{"compound": "CoSi", "space_group": "P2_13", "system": "isolated [111] wire in vacuum, 0.98 nm in diameter,, 54 atoms per unit cell, composition Co27Si27, T = 300 K, transport along the wire axis", "method": "r2SCAN", "remark": "not checked against measurements; partly reconstructed from the ideal cut; magnetic here, unlike the bulk, perhaps spuriously; the k-mesh may miscount a channel", "ballistic conductance at E − EF = -0.2 eV [G₀]": 1.01, "ballistic conductance at E − EF = -0.1 eV [G₀]": 0.767, "ballistic conductance at E − EF = +0.1 eV [G₀]": 1.31, "ballistic conductance at E − EF = +0.2 eV [G₀]": 1.61}
{"compound": "Co", "space_group": "Fm-3m", "system": "isolated [110] wire in vacuum, 0.46 nm in diameter,, longitudinal transport at 300 K, 4 atoms per period", "method": "PBEsol", "remark": "not checked against measurements", "ballistic conductance at E − EF = -0.2 eV [G₀]": 3.54, "ballistic conductance at E − EF = -0.1 eV [G₀]": 4.02, "ballistic conductance at E − EF = +0.1 eV [G₀]": 3.96, "ballistic conductance at E − EF = +0.2 eV [G₀]": 3.08}
{"compound": "Rh", "space_group": "Fm-3m", "system": "free-standing 0.83 nm diameter [100] nanowire, 15 atoms per repeat, 300 K, current along the wire", "method": "RPBE on rescaled r2SCAN geometries", "remark": "not checked against measurements; functionals differ widely on its moments", "G_ball [G₀]": 8.56, "conductance per unit cross-section in the ballistic limit [×10¹⁵ S/m²]": 1.19, "ballistic G/A as a fraction of the bulk value": 0.512, "bulk-normalized conductivity (CRTA, same τ as bulk)": 0.232, "majority-spin fraction of the ballistic conductance [%]": 55}
{"compound": "Ag", "space_group": "Fm-3m", "system": "free-standing 1.31 nm diameter [100] nanowire, 32 atoms per repeat, 300 K, current along the wire", "method": "RPBE on rescaled r2SCAN geometries", "remark": "not checked against measurements", "ballistic conductance at E − EF = -0.2 eV [G₀]": 10.5, "ballistic conductance at E − EF = -0.1 eV [G₀]": 10.9, "ballistic conductance at E − EF = +0.1 eV [G₀]": 14.1, "ballistic conductance at E − EF = +0.2 eV [G₀]": 12.9}
{"compound": "Al3Sc", "space_group": "Pm-3m", "system": "isolated [100] wire in vacuum, 1.73 nm in diameter,, 56 atoms per unit cell, composition Al42Sc14, T = 300 K, transport along the wire axis", "method": "r2SCAN", "remark": "not checked against measurements", "ballistic conductance at E − EF = -0.2 eV [G₀]": 10.4, "ballistic conductance at E − EF = -0.1 eV [G₀]": 10.2, "ballistic conductance at E − EF = +0.1 eV [G₀]": 9.52, "ballistic conductance at E − EF = +0.2 eV [G₀]": 11.4}
{"compound": "RhSi", "space_group": "Pnma", "system": "isolated [010] wire in vacuum, 0.58 nm in diameter,, 6 atoms per unit cell, composition Rh3Si3, T = 300 K, transport along the wire axis", "method": "PBEsol + non-self-consistent spin-orbit coupling on rescaled r2SCAN geometries", "remark": "not checked against measurements", "ballistic conductance at E − EF = -0.2 eV [G₀]": 2.02, "ballistic conductance at E − EF = -0.1 eV [G₀]": 2.00, "ballistic conductance at E − EF = +0.1 eV [G₀]": 1.74, "ballistic conductance at E − EF = +0.2 eV [G₀]": 2.48}
{"compound": "Al", "space_group": "Fm-3m", "system": "isolated [100] wire in vacuum, 0.45 nm in diameter,, longitudinal transport at 300 K, 4 atoms per period", "method": "r2SCAN", "remark": "not checked against measurements; magnetic here, unlike the bulk, perhaps spuriously; another spin state competes", "ballistic conductance at E − EF = -0.2 eV [G₀]": 3.85, "ballistic conductance at E − EF = -0.1 eV [G₀]": 1.63, "ballistic conductance at E − EF = +0.1 eV [G₀]": 1.86, "ballistic conductance at E − EF = +0.2 eV [G₀]": 3.90}
{"compound": "RuSi", "space_group": "Pm-3m", "system": "isolated [110] wire in vacuum, 0.78 nm in diameter,, 16 atoms per unit cell, composition Ru8Si8, T = 300 K, transport along the wire axis", "method": "r2SCAN", "remark": "not checked against measurements; magnetic here, unlike the bulk, perhaps spuriously", "G_ball [G₀]": 4.65, "conductance per unit cross-section in the ballistic limit [×10¹⁵ S/m²]": 0.749, "ballistic G/A as a fraction of the bulk value": 1.74, "bulk-normalized conductivity (CRTA, same τ as bulk)": 0.848, "majority-spin fraction of the ballistic conductance [%]": 48}
{"compound": "NbAs", "space_group": "I4_1md", "system": "isolated [110] wire in vacuum, 0.61 nm in diameter,, 8 atoms per unit cell, composition Nb4As4, T = 300 K, transport along the wire axis", "method": "PBEsol on rescaled r2SCAN geometries", "remark": "not checked against measurements; partly reconstructed from the ideal cut", "ballistic conductance at E − EF = -0.2 eV [G₀]": 3.07, "ballistic conductance at E − EF = -0.1 eV [G₀]": 3.00, "ballistic conductance at E − EF = +0.1 eV [G₀]": 3.00, "ballistic conductance at E − EF = +0.2 eV [G₀]": 3.00}
{"compound": "IrAl", "space_group": "Pm-3m", "system": "free-standing 1.85 nm diameter [100] nanowire, 60 atoms per repeat, as Al30Ir30, 300 K, current along the wire", "method": "r2SCAN", "remark": "not checked against measurements; the k-mesh may miscount a channel", "ballistic conductance at E − EF = -0.2 eV [G₀]": 23.0, "ballistic conductance at E − EF = -0.1 eV [G₀]": 21.3, "ballistic conductance at E − EF = +0.1 eV [G₀]": 21.6, "ballistic conductance at E − EF = +0.2 eV [G₀]": 20.3}
{"compound": "Ir", "space_group": "Fm-3m", "system": "isolated [100] wire in vacuum, 0.65 nm in diameter,, longitudinal transport at 300 K, 9 atoms per period", "method": "PBEsol + non-self-consistent spin-orbit coupling on rescaled r2SCAN geometries", "remark": "not checked against measurements; functionals differ widely on its moments; its moments gain little, and may vanish with more k-points", "ballistic conductance at E − EF = -0.2 eV [G₀]": 4.57, "ballistic conductance at E − EF = -0.1 eV [G₀]": 5.27, "ballistic conductance at E − EF = +0.1 eV [G₀]": 5.13, "ballistic conductance at E − EF = +0.2 eV [G₀]": 4.84}
{"compound": "Au", "space_group": "Fm-3m", "system": "isolated [111] wire in vacuum, 0.47 nm in diameter,, longitudinal transport at 300 K, 7 atoms per period", "method": "RPBE on rescaled r2SCAN geometries", "remark": "not checked against measurements; very sensitive to the Fermi level", "G_ball [G₀]": 1.92, "conductance per unit cross-section in the ballistic limit [×10¹⁵ S/m²]": 0.836, "ballistic G/A as a fraction of the bulk value": 1.02, "bulk-normalized conductivity (CRTA, same τ as bulk)": 0.191}